A Ga atom (bonded to 4 O at 1.82 to 1.86 Å) in amorphous InGaZnO4 quenched at 270 K/ps (undefected host, quenched structure no. 6) was studied in r²SCAN (remark: such values missed their lab check; a learned potential made the glass), where its ⁷¹Ga quadrupole coupling constant (C_Q) equals 12.0 MHz and its asymmetry parameter of the nuclear quadrupole interaction equals 0.42.